DFT results

We ran r2SCAN+rVV10 on C₇H₁₁N₃O₃ in P1̄ and found that its heat of formation is -0.36 eV/atom. When Sn₃SbAs₂ in Fmm2 is calculated with r2SCAN+rVV10, the heat of formation is -0.05 eV/atom.